DFT results

PBEsol on r2SCAN geometries run on Nb2N [P-31m], dissolved Ga, rich limits set by the pure elements or spontaneous vacancies, ignoring other compounds (remark: not checked against measurements) finished: activation energy for interstitial diffusion at equilibrium under Nb-rich conditions, referenced to the most stable site = 3.84 eV, activation energy for interstitial diffusion at equilibrium under N-rich conditions, referenced to the most stable site = 5.44 eV
r2SCAN+rVV10 run on initially bare GaAs(110), after adsorbing 4.4 HBr per nm², removal of one surface atom as GaBr3(g), 1.35 nm² cell (remark: not checked against measurements; an upper bound) finished: removal energy at the easiest site found, with any ligands taken from the surface = 3.80 eV
r2SCAN on r2SCAN+rVV10 geometries run on amorphous SiO2 with 2.1 OSiMe3 and 2.1 OH per nm², O atom (in O3; bonded to O, and to Si of the surface) of reacted O3 (turned into CH3O3 (with CH3 from the slab, on Si)), coverage 0.69 per nm² (remark: one small patch, and a learned potential made the glass; the surface is metastable, as it has a lower form; other products may be lower) finished: O Bader charge (ground state) = -0.83 e, final-state partial charge on O from Bader analysis, including the charge of the core hole = -0.48 e, Bader electrons gained by the adsorbate upon core-hole creation (overestimates the charge transfer) = 0.30
HSE06 run on V_O near the a-Al₂O₃/bixbyite-In₂O₃(001) interface, site 2.5 Å deep in the bixbyite In₂O₃ layer from interface 2, bound to 4 In atoms (remark: one site in one model; this method missed its lab check) finished: Fermi contact coupling of 115In at the atom carrying the most spin, charge state +1 = 1052.7 MHz
LDA run on (Mg, La) co-substituted perovskite SrZrO₃ (1 Mg on Zr sites and 2 La on Sr sites per 8 formula units), lowest-energy configuration found, zero stress, space group P1, pseudocubic axes with a ≤ b ≤ c (remark: the same calculation in r2SCAN+rVV10 missed its lab check; the cell is polar, so this may be a frozen ferroelectric's response) finished: frequency of the soft mode polarized along a = 121 cm-1, soft phonon frequency for polarization along b = 159 cm-1, soft TO mode frequency for E ∥ c = 174 cm-1, a-axis soft-mode contribution normalized to the a-axis ionic dielectric constant = 0.14, Δε_soft/ε_ion along b = 0.08, ratio of the soft-mode dielectric strength to the ionic permittivity along c = 0.11
r2SCAN+rVV10 run on MoO₂Cl₂ on 1 ML OH-capped Si(111) (one OH atop each top Si), 0.87 intact molecules per nm² (remark: the gap nearly closes, so it's sensitive to the cell and method; an idealized termination; at best metastable, as a reacted form is lower in r2SCAN+rVV10) finished: shortest bond from adsorbate Mo to surface O = 2.19 Å, shortest donor-H-to-acceptor distance in O-H···O hydrogen bonds from the surface = 1.84 Å, maximum adsorption-induced Mo–Cl bond length change = 0.057 Å, maximum adsorption-induced Mo–O bond length change = 0.042 Å
HSE06 run on monoclinic hafnium(IV) oxide [P2₁/c, monoclinic], pair made of aluminum substituting for hafnium and a copper interstitial, spin-1/2 center with charge +3 and roughly C1 symmetry finished: net unpaired spin on all aluminum atoms combined = 0.00 electrons, net unpaired spin on all copper atoms combined = 0.00 electrons, net unpaired spin on all hafnium atoms combined = -0.03 electrons, net unpaired spin on all oxygen atoms combined = 1.04 electrons
r2SCAN+rVV10 run on hydrogenated amorphous silicon carbon nitride (SiCN:H) with 39 at.% H (model composition Si₃₆N₂₂C₂₈H₅₄), one CO2 molecule, at one cell's bottleneck, in a ring of 14 Si, 8 C and 6 N atoms, centred 1.98 Å from the nearest atom of the undisturbed glass, closest contact O to H 2.27 Å, at the transition state (remark: the glass is a bond-switching model; for the intact gas, which may also react with the glass) finished: ω_harm of the guest (7th highest mode, fixed host) = 130 cm-1, ω_harm of the guest (8th highest mode, fixed host) = 50 cm-1
RPBE//rev-vdW-DF2 run on reaction Ni(CH2CHCH2)(Cp)* → Ni(CH2CHCH2)* + (Cp)* on Ni/Si-terminated NiSi(111) precovered with 3.5 CH3 per nm², cell cross-section 1.16 nm^2 (remark: the layer rearranges into a higher form than its reference, and a lower one may exist; the barrier may be far too high, as the path may not begin at the reactant's lowest pose; the reactant is unbound in this method, so this means little) finished: transition-state energy relative to the adsorbed reactant = 1.09 eV
rev-vdW-DF2 run on Si0.5Ge0.5(100), with OH on each dimer's Si and H on its Ge, on alternate sides of the row, band of the rock of CH3 bonded to Si (the highest in wavenumber of 3 such; 3 modes per cell) at the reacting site after the step O-H* + SiMe3(NMe2) → O-SiMe3* + HNMe2, 1.2 nm² cell (remark: not checked against measurements; one random arrangement of the alloy; the product may have lower forms) finished: infrared intensity I_⊥ (per cell, field perpendicular to the surface plane) = 54 km/mol
LAK on r2SCAN geometries run on amorphous indium gallium zinc oxide with an atomic ratio of In:Ga:Zn = 1:1:2, O atom (bonded to 2 Ga and 1 Zn; 1.65 Å from the defect) at interstitial H (charge -1; as a hydroxyl; nearest metals Ga at 2.3 Å, Zn at 2.5 Å, Ga at 2.5 Å, Ga at 2.8 Å and Zn at 3.0 Å) (remark: such values missed their lab check; a learned potential made the glass; metals trap two of the electrons, and in HSE06 such forms are almost never as stable as charge +1; includes a lasting rearrangement of the glass) finished: ¹⁷O quadrupolar coupling constant C_Q = 3.93 MHz
DD-RSH-CAM run on B-Nb2O5 [C2/c], Ga on Nb's site finished: classical activation energy for non-radiative electron capture by a centre of charge -1 = 0.07 eV